Simulation summary

adsorbate-free W(110), C atom (bonded to 2 H, N and C; one of 2 alike) of intact adsorbed trimethyl(pyrrolidino)silane, coverage 0.88 per nm² | RPBE ΔSCF on r2SCAN+rVV10 geometries (remark: not checked against measurements) | core-level C 1s binding-energy shift (relative to C bonded to 2 H, N and C in gaseous SiMe3(NC4H8), after adding the adsorbate-free surface's work function) -0.58 eV
an N vacancy near the interface of Si3N4 on GaN(1-100), 4.4 Å into the GaN from interface 2, at a site bonded to 4 Ga | HSE06 hybrid DFT (remark: one site in one model; this method missed its lab check) | position of the vertical +1 → 0 level above the top of the valence band of GaN 3.66 eV | E_relax after vertical transition (+1 → 0) 0.66 eV | position of the vertical 0 → +1 level above the top of the valence band of GaN 2.23 eV | E_relax after vertical transition (0 → +1) 0.77 eV | 1D configuration coordinate offset ΔQ, charge states +1/0 3.0 amu^½ Å
gaseous SbCl2(SH), name: dichloro(sulfanyl)antimony | binary-encounter-Bethe (BEB) theory on Hartree-Fock orbitals with an ωB97M-V threshold (remark: not checked against measurements) | total electron ionization cross section at 12 eV 0.570 Å²
Sb on Si's site with added H near the interface of nitrided SiO2 on the polar faces of 4H-SiC, 3.1 Å into the 4H-SiC from interface 1, the Si face, (0001), of 4H-SiC against nitrided SiO2 | TASK (remark: one site in one model; a metastable level in HSE06; its depth differs with its charge; the same calculation in HSE06 missed its lab check) | Fermi level above the 4H-SiC VBM at which charge states +2 and +1 have equal formation energy 0.66 eV | Fermi level above the 4H-SiC VBM at which charge states +1 and 0 have equal formation energy 0.59 eV
ordered Hf0.5Zr0.5O2 (space group Pc), Ta-N pair (Ta_Hf–N_O), polar orthorhombic phase, Hf and Zr in alternate (001) planes, charge +2, on the O site with 2 Hf at 2.04 to 2.13 Å and 1 Zr at 2.17 Å, atom: O with 1 N at 1.55 Å, 1 Ta at 1.97 Å and 1 Zr at 2.23 Å, 1.5 Å from the defect | PBEsol ΔSCF on r2SCAN geometries (remark: such values missed their lab check) | ΔE_B(O 1s) relative to the same site in the perfect lattice 2.39 eV | O 1s core-level shift with respect to the site-averaged pristine bulk value 2.16 eV
a 6-layer stack of MoS2 in AbA CaC AbA BcB AbA BcB stacking, sites lettered from the bottom, anions in capitals | rev-vdW-DF2 (remark: not checked against measurements) | site-averaged electrostatic potential difference φ_2 − φ_1 (layers indexed bottom to top) 70.5 mV | site-averaged electrostatic potential difference φ_3 − φ_2 (layers indexed bottom to top) -62.1 mV | site-averaged electrostatic potential difference φ_4 − φ_3 (layers indexed bottom to top) -61.7 mV | site-averaged electrostatic potential difference φ_5 − φ_4 (layers indexed bottom to top) 60.3 mV | site-averaged electrostatic potential difference φ_6 − φ_5 (layers indexed bottom to top) -70.4 mV
amorphous ternary oxide containing indium and zinc in a mole ratio of 5 to 1, O atom (bonded to 3 In and 1 Zn; 2.83 Å from the defect) at interstitial H (charge -1; as H on metal; nearest metals Zn at 1.7 Å, In at 1.9 Å, In at 2.3 Å, In at 3.1 Å and In at 3.4 Å) | r2SCAN meta-GGA (remark: such values missed their lab check; a learned potential made the glass; usually not the lowest form at this charge) | ¹⁷O QCC (C_Q) -1.68 MHz | η (EFG) 0.33
rhodium (111) surface, bare before adsorption, with 4.0 × 10¹⁴ I atoms/cm² adsorbed, removal of one surface atom as Rh(g), 0.75 nm² cell | r2SCAN+rVV10 (remark: not checked against measurements; an upper bound; r2SCAN+rVV10's magnetism here may be an artefact) | E_rem, lowest value among the sites found, any ligands sourced from the surface 6.96 eV
amorphous mixed oxide of indium, gallium and zinc in the atomic proportions 1:4:1, O atom (bonded to 3 Ga at 1.89 to 1.90 Å), defect-free, quenched sample 5 | r2SCAN meta-GGA (remark: such values missed their lab check; a learned potential made the glass) | ¹⁷O QCC (C_Q) 6.02 MHz | η (EFG) 0.27
sapphire (Al2O3), Mn-on-Al substitution (Mn_Al), charge 0, spin 2, about C1 symmetry, nucleus: O with 3 Al at 1.83 to 1.96 Å and 1 Mn at 2.08 Å, 2.08 Å from the atom with the most spin | DD-PBE0 on HSE06 geometries | isotropic hyperfine parameter a for ¹⁷O -10.0 MHz | ¹⁷O anisotropic hfi parameter (A∥ − a)/2 -1.91 MHz | ¹⁷O nuclear quadrupole coupling e²Qq/h 2.32 MHz | atomic spin population (Voronoi partitioning) 0.049 electrons
the reaction HCOOH* → CHOH* + O* on Ru(10-15) precovered with 1.8 (Cp) per nm², 1.69 nm² cell | RPBE//rev-vdW-DF2 (remark: the clean surface was searched harder than the layer; the clean surface's cell may differ in width) | ΔE_TS relative to the clean surface (gas-phase reference for both) 0.12 eV
hexagonal La2O3 (space group P-3m1), Cu-on-La substitution (Cu_La), charge -1, spin 1/2, about Cs symmetry, nucleus: O with 1 Cu at 2.12 Å and 5 La at 2.63 to 2.94 Å, 2.12 Å from the atom with the most spin | HSE06 hybrid DFT | p-orbital spin population in the atom's PAW sphere 0.087 electrons
adsorbate-free Ir(111), C atom (bonded to 2 H, N and C; one of 2 alike) of intact adsorbed HNEt2, coverage 0.98 per nm² | r2SCAN ΔSCF on r2SCAN+rVV10 geometries (remark: not checked against measurements) | core-level C 1s binding-energy shift (relative to C bonded to 2 H, N and C in gaseous HNEt2, after adding the adsorbate-free surface's work function) -0.33 eV | initial-state part of the C 1s shift (relative to C bonded to 2 H, N and C in gaseous HNEt2, after adding the adsorbate-free surface's work function) 2.03 eV | final-state (screening) part of the C 1s shift (relative to C bonded to 2 H, N and C in gaseous HNEt2, after adding the adsorbate-free surface's work function) -2.36 eV
Ti2AlC (space group P63/mmc), Ar migration by the interstitial mechanism, on the way Ar takes a site of Al and pushes that atom out | r2SCAN+rVV10 on rescaled r2SCAN geometries (remark: not checked against measurements; one hop wasn't confirmed by a DFT saddle, so a barrier may be higher; a lower path may have been missed) | energy barrier to diffusion parallel to the (001) plane uncorrected for zero-point vibrations 0.65 eV | E_m in the (001) plane (incl. r2SCAN ZPE) 0.63 eV
the gas-phase ligand exchange Ru(Me-amd)2(CO)2 + AlCl3 → Ru(Me-amd)Cl(CO)2 + Al(Me-amd)Cl2, Me-amd: N,N'-dimethylacetamidinate | PW6B95-D3(BJ)//ωB97X-D3(BJ) (ωB97X-V for some structures) (remark: not checked against measurements) | enthalpy of reaction at 298 K -45.8 kJ/mol
bare (-111) surface of monoclinic ZrO2, band of the symmetric Si-C stretch of CH3 bonded to Si (one mode per cell) at the reacting site after the step SiMe3(NMe2) → SiMe3* + NMe2*, 1.3 nm² cell | DFT (PBEsol) (remark: the product may have lower forms) | average bond length for the stretching mode 1.872 Å